Simulation summary

When Mg on Si's site in β-Si3N4 (P63/m) (charge 0, spin 1, about Cs symmetry, nucleus: N with 2 Si at 1.73 Å and 1 Mg at 2.02 Å, 3.09 Å from the atom with the most spin) is calculated with r²SCAN on HSE06 geometries (remark: in a test radical the isotropic part was over 25% off the all-electron value), the ¹⁴N isotropic hyperfine coupling constant is 14.5 MHz and the ¹⁴N dipolar HFCC A_dip (A∥ = A_iso + 2A_dip) is 12.6 MHz. When Al on Ga's site next to interstitial N in wurtzite GaN (P63mc) (charge +2, spin 1/2, about C1 symmetry, nucleus: N with 4 Ga at 1.88 to 1.95 Å, 3.84 Å from the atom with the most spin) is calculated with DD-PBE0 on HSE06 geometries, the ¹⁴N isotropic hyperfine coupling constant is 5.70 MHz, the ¹⁴N dipolar HFCC A_dip (A∥ = A_iso + 2A_dip) is 1.70 MHz, the ¹⁴N quadrupole coupling constant e²qQ/h is 0.65 MHz and the spin-up minus spin-down electron count in the atom's Voronoi cell is 0.030 electrons. When B on C's site next to N on C's site in 4H-SiC (P63mc) (4H polytype, charge +1, spin 1/2, on the hexagonal site of C and the quasi-cubic site of C, about C1 symmetry, nucleus: N with 4 Si at 1.89 to 1.91 Å, part of the defect, 3.09 Å from the atom with the most spin) is calculated with HSE, the ¹⁴N isotropic hyperfine coupling constant is -0.20 MHz, the ¹⁴N dipolar HFCC A_dip (A∥ = A_iso + 2A_dip) is 0.33 MHz, the ¹⁴N quadrupole coupling constant e²qQ/h is -0.30 MHz, the electric field gradient asymmetry parameter is 0.72, the spin-up minus spin-down electron count in the atom's Voronoi cell is 0.004 electrons and the integrated p spin density inside the atomic PAW sphere is 0.003 electrons. We ran HSE on a N vacancy in AlN (aluminum nitride) (charge -2, spin 1/2, about Cs symmetry, nucleus: N with 4 Al at 1.85 to 2.04 Å, 2.04 Å from the atom with the most spin) and found that its ¹⁴N isotropic hyperfine coupling constant is 14.7 MHz, its ¹⁴N dipolar HFCC A_dip (A∥ = A_iso + 2A_dip) is 0.99 MHz, its ¹⁴N quadrupole coupling constant e²qQ/h is 0.33 MHz, its electric field gradient asymmetry parameter is 0.38, its spin-up minus spin-down electron count in the atom's Voronoi cell is 0.040 electrons and its s-orbital spin population in the atom's PAW sphere is 0.005 electrons. We ran PBEsol on HSE06 geometries on the vacancy–H complex (V_O–Hᵢ) in Si₂N₂O (disilicon dinitride oxide) (Cmc2₁) (charge -2, spin 1/2, about C1 symmetry, nucleus: N with 3 Si at 1.70 to 1.83 Å, 3.46 Å from the atom with the most spin) and found that its ¹⁴N isotropic hyperfine coupling constant is 40.8 MHz, its ¹⁴N dipolar HFCC A_dip (A∥ = A_iso + 2A_dip) is 1.66 MHz, its ¹⁴N quadrupole coupling constant e²qQ/h is -1.99 MHz and its spin-up minus spin-down electron count in the atom's Voronoi cell is 0.054 electrons. We ran PBEsol on HSE06 geometries on the vacancy–H complex (V_B–Hᵢ) in hexagonal boron nitride (at the measured lattice, charge 0, spin 1, about C2v symmetry, nucleus: N with 3 B at 1.44 to 1.45 Å, 2.36 Å from the atom with the most spin, mean of 2 alike, the higher in isotropic coupling's size of 2 such) and found that its ¹⁴N isotropic hyperfine coupling constant is 6.04 MHz, its ¹⁴N dipolar HFCC A_dip (A∥ = A_iso + 2A_dip) is 1.77 MHz and its spin-up minus spin-down electron count in the atom's Voronoi cell is 0.056 electrons. We ran HSE on the N–H complex (N_C–Hᵢ) in diamond (carbon) (charge +1, spin 1/2, about C3v symmetry, nucleus: N with 1 H at 1.07 Å and 3 C at 1.49 Å, part of the defect, 2.27 Å from the atom with the most spin) and found that its ¹⁴N isotropic hyperfine coupling constant is 57.6 MHz, its ¹⁴N dipolar HFCC A_dip (A∥ = A_iso + 2A_dip) is 15.9 MHz, its ¹⁴N quadrupole coupling constant e²qQ/h is -2.62 MHz, its electric field gradient asymmetry parameter is 0.00, its spin-up minus spin-down electron count in the atom's Voronoi cell is 0.229 electrons and its s-orbital spin population in the atom's PAW sphere is 0.021 electrons. We ran PBEsol on HSE06 geometries on a N-on-O substitution in rutile stannic oxide (P4₂/mnm) (charge +2, spin 1/2, about C1 symmetry, nucleus: N with 1 O at 1.40 Å and 2 Sn at 2.06 to 2.25 Å, part of the defect and with the most spin) (remark: this charge is never the stable one) and found that its ¹⁴N isotropic hyperfine coupling constant is 29.3 MHz, its ¹⁴N dipolar HFCC A_dip (A∥ = A_iso + 2A_dip) is 36.2 MHz, its ¹⁴N quadrupole coupling constant e²qQ/h is -4.40 MHz and its spin-up minus spin-down electron count in the atom's Voronoi cell is 0.706 electrons. When a N interstitial in β-gallia (charge +1, spin 1, about Cs symmetry, nucleus: N with 1 O at 1.22 Å and 2 Ga at 2.04 to 2.05 Å, part of the defect and with the most spin) is calculated with PBEsol on HSE06 geometries, the ¹⁴N isotropic hyperfine coupling constant is 10.5 MHz, the ¹⁴N dipolar HFCC A_dip (A∥ = A_iso + 2A_dip) is -13.9 MHz, the ¹⁴N quadrupole coupling constant e²qQ/h is 1.82 MHz and the spin-up minus spin-down electron count in the atom's Voronoi cell is 0.987 electrons.